Computed values

formula	symmetry	case	theory	remark	result
PdSe₆Ta₂	C2/m	neutral Se-site vacancy (V_Se) (site 2 of 3), 27-atom cell	TM	-	N(E) within ~0.4 eV of E_F 0.228 states/eV per atom
Au₃Si₂Sr	P1̄	Al-on-Si substitution (Al_Si) (6-fold site), 1 in 8	HSE06 hybrid DFT	-	N(E) within ~0.4 eV of E_F 0.299 states/eV per atom
Al₃V₂	P4₁32	-	OFR2	-	N(E) within ~0.4 eV of E_F 0.854 states/eV per atom
AlSn₂Zr₅	C2/c	neutral Zr self-interstitial (Zrᵢ), 32-atom cell, from the pure elements	r2SCAN meta-GGA	-	defect formation energy 3.50 eV
IrNbZn	P6̄2m	Li-on-Zn substitution (Li_Zn), 1 in 9	HSE12s	-	N(E) within ~0.4 eV of E_F 0.485 states/eV per atom
CaLu₂O₄	Fd3̄m	neutral Lu-site vacancy (V_Lu), 28-atom cell	HSE06 hybrid DFT	-	calculated maximum bandgap in the neighbourhood of the Fermi energy 3.711 eV; calculated energy gap between occupied and unoccupied states 0.000 eV; M_tot per cell 3 μ_B; maximum local spin moment 0.510 μ_B
Pd₃RhTe₆	R3	In-on-Pd substitution (In_Pd) (site 2 of 3), 1 in 12	rev-vdW-DF2	doubtful	N(E) within ~0.4 eV of E_F 0.509 states/eV per atom
Al₄FeSc₂Si₂	I4/mmm	neutral Sc-site vacancy (V_Sc), 36-atom cell	HSE06 hybrid DFT	-	N(E) within ~0.4 eV of E_F 0.332 states/eV per atom
Rh8Co	I4/mmm	(100) surface, 8.0 Å film	MACE-MPA-0 (machine-learned potential)	not the ground state	surface energy σ 2.47 J/m^2
YPd2Ge2	I4/mmm	(100) surface, 6.3 Å film	HSE06 hybrid DFT	-	N(E) within ~0.2 eV of E_F 0.647 states/eV per atom
(101) CuY₃Zn₂ surface	P4/mmm	13.2 Å film	WC	-	vacuum work function 2.57 eV
In₂Pd₃PtY₂	P3m1	Pb-on-In substitution (Pb_In) (next to 6 Pd), 1 in 8	DFT (PBEsol)	-	substitution energy E_sub 0.50 eV
AsIrSb	P2₁/c	-	PET-MAD-S 1.6+D3(BJ) (machine-learned potential)	-	V/N 19.8 A^3/atom
(112̄0) AsAuC₂Mn₄ surface	P6̄m2	5.9 Å film	HSE12s	doubtful: it includes the strain energy of another functional's geometry	surface energy σ 0.72 J/m^2
(110) CoPdTi₂ surface	P4/mmm	5.9 Å film	EAM (force field)	-	surface energy σ 1.59 J/m^2
(101̄0) Al₃Ge₂PtY₃ surface	P6̄2m	18.0 Å film	MACE-MPA-0 (machine-learned potential)	-	surface energy σ 1.12 J/m^2